DFT results

1. tetragonal Cd2SiS4 (#121): DFT (LDA) ΔHf -0.72 eV per atom
2. rhombohedral IrNaS2 (#166): RPA@r²SCAN ΔHf -0.89 eV per atom
3. tetragonal AlRu6Si (#123): optB88-vdW ΔHf 0.06 eV per atom
4. orthorhombic Sn3Co2Mn (#65): PET-OMat-S (machine-learned potential) ΔHf -0.09 eV per atom
5. LiNbO3-type zinc metatitanate: DFT-HSE06 ΔHf -2.54 eV per atom [observed: ZnTiO3 (R-3): formation enthalpy = -309.1 kcal/mol (298 K)]
6. tetragonal Be3Zn2Te5 (#119): DFT (LDA) ΔHf -0.35 eV per atom
7. tetragonal VLiNaKSe4 (#82): DFT (LDA) ΔHf -0.92 eV per atom
8. orthorhombic Ga3AlN4 (#38): DFT (LDA) ΔHf -0.94 eV per atom
9. hexagonal strontium zirconate (#194): optB86b-vdW (remark: doubtful: it includes the strain energy of another functional's geometry) ΔHf -3.45 eV per atom [observed: SrZrO3 (Pnma): formation enthalpy = -3.6634 eV/atom (298 K)]
10. YMgAl4 (F-43m): r²SCAN+D3(BJ) ΔHf -0.27 eV per atom
11. LiZrNO (P-6m2): DFT-r2SCAN ΔHf -2.33 eV per atom
12. SrAgI3Br3 (P1): SOGGA ΔHf -0.95 eV per atom
13. orthorhombic In3Ni3Rh3Sc2Y (#44): SevenNet-l3i5 (machine-learned potential) ΔHf -0.61 eV per atom
14. tetragonal LaBa2O3F (#129): SevenNet-l3i5 (machine-learned potential) ΔHf -3.07 eV per atom
15. MgZnGe (F-43m): DFT-r2SCAN ΔHf -0.08 eV per atom
16. hexagonal Al6ZrTi2 (#191): PET-OMat-S (machine-learned potential) ΔHf -0.34 eV per atom